Within LAK, neutral antisite Mg on the Pt sublattice (Mg_Pt) in tetragonal MgPtAl5 (P4/mmm) (periodic cell with 28 atoms) is found to have a near-Fermi-level density of states (DOS, window half-width ≈ 0.4 eV) of 0.313 states/eV per atom. Within r2SCAN+D3(BJ), a sheet of Zr4S5SeTe2 (Pm) (1 layer) is found to have a cleaving energy of 0.29 J m-2. The (010) surface of CdHg4STe4 (Imm2) (11.3 Å film) was studied in HSE06, where its calculated Eg equals 1.23 eV. Within r2SCAN, tetragonal Pt4Cu3Sn (100) (I4/mmm) (10.0-Å-thick slab) (remark: doubtful) is found to have a near-Fermi-level density of states (DOS, window half-width ≈ 0.2 eV) of 0.480 states/eV per atom. tetragonal SrScP (100) (P4/nmm) (10.4-Å-thick slab) was studied in MS1 (remark: doubtful: it includes the strain energy of another functional's geometry), where its specific surface energy equals 0.77 J m-2. hexagonal CmCl3 (0001) (P63/m) (8.2-Å-thick slab) was studied in PBEsol+U, where its maximum local spin moment equals 6.776 μB. A neutral vacant S site (Va_S) (site 6 of 7) in trigonal Nb2Sn2S7Se (P3m1) (periodic cell with 36 atoms) was studied in r2SCAN+D3(BJ), where its near-Fermi-level density of states (DOS, window half-width ≈ 0.4 eV) equals 0.303 states/eV per atom. Within r2SCAN+D3(BJ), the (11-20) surface of TiTaW (P3m1) (6.8 Å film) is found to have an electron work function of 4.75 eV. Within HSE06, orthorhombic Al2VO5 (001) (Cmcm) (14.3-Å-thick slab) is found to have a maximum local spin moment of 0.858 μB. Vanadium on the Ti site (8-fold site) in D88 Ti5Si3 (site fraction 1/30) was studied in r2SCAN, where its a-axis length equals 7.435 angstrom, its unit cell dimension c equals 5.093 angstrom, its average of the 8 shortest interatomic distances from the doping site equals 2.563 angstrom and its volume change per atom equals -0.621 %. Within PBEsol, S on the Te site (S_Te) in trigonal FrKAg2Te2 (P-3m1) (site fraction 1/8) is found to have a substitution energy E_sub of 0.05 eV. The (001) surface of Ca6Pt5Au (Immm) (22.0 Å film) was studied in MACE-MPA-0 (machine-learned potential), where its specific surface energy equals 0.75 J m-2.